DFT results

| Compound | Symmetry | Functional | Remark | K0 [GPa] |
|---|---|---|---|---|
| RbAg3Te2 | P-3m1 | MACE-MPA-0 (machine-learned potential) | doubtful: it relaxed to a cell whose proportions differ from the given one's by over 8% | 12 |
| Mg2La3Sn | Cmmm | PET-OMat-S (machine-learned potential) | - | 39 |
| K3ClI2 | P-3m1 | MACE-MPA-0 (machine-learned potential) | - | 13 |
| Mn3CdN | Pm-3m | DFT-HSE06 | not the ground state | 97 |